First-principles data

Crystal; Space group; Method; Cell volume per atom [A^3/atom]
Ti5As2; P21/m; r²SCAN+rVV10; 16